KInMoWO$_8$ (No. 156) by HSE06 (remark: doubtful: it includes the strain energy of another functional's geometry) -> energy of mixing from KInMo2O8 and KInW2O8 in the P-3m1 structure 0.124 meV/atom